Calculated properties

When ordered HgS$_{0.25}$Se$_{0.75}$ (space group P$\bar{4}$m2) is calculated with DFT-PBEsol (remark: without LO-TO splitting), the highest zone-center phonon frequency is 230 cm-1.
When InB3P2Sb2 (space group P-4m2) is calculated with DFT-PBEsol (remark: without LO-TO splitting), the highest zone-center phonon frequency is 630 cm-1.
When CuSn (space group P6/mmm) is calculated with SOGGA, the formation energy is -0.01 eV/atom.
When Ag1 Te2 Y1 (space group R3m) is calculated with vdW-DF-C09, the lowest optical phonon at the zone centre (negative if imaginary) is 39.85 cm⁻¹.